{"formula": "Si: silicon with 3 Ag and 1 H added, structure fe2a3a", "xc": "PBEsol", "E − E_start [eV]": -1.79}
{"formula": "HfO2: monoclinic HfO2 with 1 C and 2 F added, structure 3d142d", "xc": "PBEsol", "E − E_start [eV]": -0.21}
{"formula": "SiO2: α-quartz with 3 C and 1 H added, and 3 Si removed, in charge state +1, structure 82fa89", "xc": "r2SCAN meta-GGA", "E − E_start [eV]": -10.83}